{"formula": "Co impurity at the hcp Ru (101̄1)[12̄10] symmetric tilt GB", "case": "substituting for Ru, 7.6 solute atoms per nm²", "xc": "r2SCAN", "shortest Co-Ru distance [Å]": 2.45, "shortest Co-Co distance [Å]": 2.70, "Bader charge of the Co solute [e]": 0.16, "expansion normal to the boundary, relative to the clean one [Å]": -0.20}